DFT results

Calculations on rhombohedral Ca₅HfMn₄O₁₅ (space group #166) with r2SCAN meta-GGA yield a maximum local spin moment of 2.730 μB.